Computed values

- (100)-oriented ordered CdS₀.₅Te₀.₅ surface (Pmn2₁, orthorhombic), 6.5 Å film: HSE06 mean nearest-neighbor separation 2.570 Å, film thickness (nucleus to nucleus) 5.032 Å, minimum distance between any two atoms 2.472 Å
- (100)-oriented Ag2 Se3 Si1 surface (Cmc2₁, orthorhombic), 6.0 Å film: HSE06 mean nearest-neighbor separation 2.371 Å, film thickness (nucleus to nucleus) 3.957 Å, minimum distance between any two atoms 2.239 Å
- (101)-oriented Au1 Nb8 surface (I4/mmm, tetragonal), 12.7 Å film: r2SCAN mean nearest-neighbor separation 2.745 Å, film thickness (nucleus to nucleus) 11.28 Å, minimum distance between any two atoms 2.611 Å
- YCuSi (P-6m2), (11-20) surface, 12.2 Å film: r2SCAN mean nearest-neighbor separation 2.521 Å, film thickness (nucleus to nucleus) 10.08 Å, minimum distance between any two atoms 2.284 Å
- (10-10)-oriented In1 Sc1 Zr1 surface (P6₃/mmc, hexagonal), 8.6 Å film: r2SCAN mean nearest-neighbor separation 2.893 Å, film thickness (nucleus to nucleus) 7.281 Å, minimum distance between any two atoms 2.874 Å
- (110)-oriented Mg1 Mn1 Sc2 surface (P4/mmm, tetragonal), 6.7 Å film: PBEsol mean nearest-neighbor separation 2.752 Å, film thickness (nucleus to nucleus) 4.582 Å, minimum distance between any two atoms 2.520 Å
- (11-20)-oriented Ba1 F6 V2 surface (P-31m, trigonal), 5.5 Å film: HSE06 (remark: not the ground state) mean nearest-neighbor separation 2.063 Å, film thickness (nucleus to nucleus) 4.420 Å, minimum distance between any two atoms 1.962 Å
- Mn₃Si (trimanganese silicide) (Pmmn, orthorhombic), (100)-oriented surface, 4.1 Å film: PBEsol (remark: doubtful) mean nearest-neighbor separation 2.385 Å, film thickness (nucleus to nucleus) 2.385 Å, minimum distance between any two atoms 2.363 Å
- (010)-oriented O2 Sn1 Zn1 surface (Pm, monoclinic), 5.1 Å film: r2SCAN mean nearest-neighbor separation 1.962 Å, film thickness (nucleus to nucleus) 3.535 Å, minimum distance between any two atoms 1.856 Å
- (0001)-oriented Al1 Si1 Ta1 surface (P3₂12, trigonal), 13.5 Å film: r2SCAN mean nearest-neighbor separation 2.618 Å, film thickness (nucleus to nucleus) 11.20 Å, minimum distance between any two atoms 2.602 Å
- C2 Ta2 V1, (11-20) surface slab, about 9 Å thick (on the ordered crystal's own axes), with Ti for the outermost Ta: PBEsol mean nearest-neighbor separation 2.038 Å, separation of the outermost nuclei along the surface normal 7.603 Å, distance from a substituent to the closest unsubstituted atom of the slab 1.979 Å
- ScAlO₃ (scandium aluminate) (P2₁/m, monoclinic), (010)-oriented surface, 8.1 Å film: HSE06 mean nearest-neighbor separation 1.819 Å, film thickness (nucleus to nucleus) 6.623 Å, minimum distance between any two atoms 1.683 Å
- 1T-niobium ditelluride (P-3m1, trigonal), freestanding sheet, 2 layers: r2SCAN+D3(BJ) mean nearest-neighbor separation 2.795 Å, separation of the outermost nuclei along the surface normal 10.51 Å, mean interlayer distance 6.857 Å
- (100)-oriented orthorhombic ruthenium diboride surface, 7.1 Å film: r2SCAN mean nearest-neighbor separation 1.883 Å, film thickness (nucleus to nucleus) 5.582 Å, minimum distance between any two atoms 1.713 Å
- (11-20)-oriented Mg1 Sr1 Zn2 surface (R-3m, rhombohedral), 6.9 Å film: PBEsol mean nearest-neighbor separation 2.815 Å, film thickness (nucleus to nucleus) 4.837 Å, minimum distance between any two atoms 2.645 Å
- CrRh2 (P63/mmc), (0001) surface, 12.7 Å film: r2SCAN mean nearest-neighbor separation 2.496 Å, film thickness (nucleus to nucleus) 10.30 Å, minimum distance between any two atoms 2.478 Å
- (001)-oriented Ag2 Ga1 Zn8 surface (C2/m, monoclinic), 12.7 Å film: r2SCAN mean nearest-neighbor separation 2.624 Å, film thickness (nucleus to nucleus) 11.78 Å, minimum distance between any two atoms 2.588 Å
- (101)-oriented Ta5 W4 Zn1 surface (P4/mmm, tetragonal), 9.5 Å film: r2SCAN mean nearest-neighbor separation 2.691 Å, film thickness (nucleus to nucleus) 8.479 Å, minimum distance between any two atoms 2.554 Å
- (110)-oriented Ag1 Au1 In1 Y1 surface (F-43m, cubic), 4.9 Å film: r2SCAN mean nearest-neighbor separation 2.890 Å, film thickness (nucleus to nucleus) 3.245 Å, minimum distance between any two atoms 2.832 Å
- MnFe2Ni (I4/mmm), (100) surface, 3.5 Å film: PBEsol mean nearest-neighbor separation 2.359 Å, film thickness (nucleus to nucleus) 2.557 Å, minimum distance between any two atoms 2.329 Å
- HfRuSi (Pnma), (010) surface, 4.0 Å film: r2SCAN mean nearest-neighbor separation 2.477 Å, film thickness (nucleus to nucleus) 2.633 Å, minimum distance between any two atoms 2.428 Å
- (001)-oriented Ge3 Ni2 Sc1 surface (I4/mmm, tetragonal), 11.9 Å film: r2SCAN mean nearest-neighbor separation 2.426 Å, film thickness (nucleus to nucleus) 9.692 Å, minimum distance between any two atoms 2.251 Å
- (010)-oriented Al3 As3 Ga2 Sb2 surface (Imm2, orthorhombic), 8.3 Å film: HSE06 mean nearest-neighbor separation 2.503 Å, film thickness (nucleus to nucleus) 7.066 Å, minimum distance between any two atoms 2.428 Å
- RuRh2NiAl4 (P4mm), (110) surface, 6.3 Å film: r2SCAN mean nearest-neighbor separation 2.504 Å, film thickness (nucleus to nucleus) 4.288 Å, minimum distance between any two atoms 2.385 Å